Simulation summary

Crystal & Space group & Case & Theory & Remark & Result \\
\hline
carbonyl sulphide (COS) & No. 160 & +2% biaxial strain parallel to (10$\bar{1}$0), zero out-of-plane strain & r2SCAN+D3(BJ) & - & energy relative to the unstrained cell 0.959 meV/atom; mean in-plane stress, positive in tension 0.336 GPa \\
Cr4Zn2CN & P-3m1 & - & DFT-LDA & doubtful: it includes the strain energy of another functional's geometry & formation energy -0.3 eV/atom \\